Computed values

Compound	Space group	System	Theory	Remark	Result
low quartz (SiO2)	-	pair made of substitutional Zr on the Si site and substitutional Zr on the Si site	HSE06	-	complex binding energy ((Zr_Si-Zr_Si)[1+] formed from Zr_Si[0] + Zr_Si[0] + h⁺, energy cost of separating the pair) 0.48 eV; complex binding energy ((Zr_Si-Zr_Si)[0] formed from Zr_Si[0] + Zr_Si[0], energy cost of separating the pair) -0.24 eV; complex binding energy ((Zr_Si-Zr_Si)[1-] formed from Zr_Si[1-] + Zr_Si[0], energy cost of separating the pair) 0.29 eV
baddeleyite-type HfO2	-	pair made of a F interstitial defect and substitutional Sn on the Hf site	HSE06	Sn_Hf–F_i(+1) can rearrange into a lower defect; Sn_Hf–F_i(+1) is lower with its parts further apart; Sn_Hf–F_i can rearrange into a lower defect; F_i(+1) can rearrange into a lower defect; F_i can rearrange into a lower defect	complex binding energy (Fermi level at the host's own trapped hole's level, energy cost of separating the pair) -0.01 eV
monoclinic ZrO2	P21/c	pair made of substitutional Nb on the Zr site and substitutional C on the O site	HSE06	-	complex binding energy ((C_O-Nb_Zr)[3+] formed from C_O[2+] + Nb_Zr[1+], energy cost of separating the pair) 0.55 eV; complex binding energy ((C_O-Nb_Zr)[1-] formed from C_O[2-] + Nb_Zr[1+], energy cost of separating the pair) 1.38 eV; complex binding energy ((C_O-Nb_Zr)[2-] formed from C_O[2-] + Nb_Zr[0], energy cost of separating the pair) 0.37 eV
ordered Hf0.5Zr0.5O2	Pc	pair made of a H interstitial defect and a Hf vacancy defect, ordered alloy structure	HSE06	v_Hf can rearrange into a lower defect	complex binding energy (Fermi level in the middle of the gap, energy cost of separating the pair) 2.26 eV
α-Al2O3	R-3c	pair made of substitutional Ca on the Al site and substitutional Ca on the Al site	PBE0	the host may rearrange around Ca_Al–Ca_Al(+2)	complex binding energy ((Ca_Al-Ca_Al)[2+] formed from Ca_Al[1+] + Ca_Al[1+], energy cost of separating the pair) 0.67 eV
beta-Ga2O3	C2/m	C on O's site next to Hf on Ga's site	HSE06	the host may rearrange around C_O–Hf_Ga(+2)	complex binding energy ((C_O-Hf_Ga)[2+] formed from C_O[1+] + Hf_Ga[1+], energy cost of separating the pair) -0.46 eV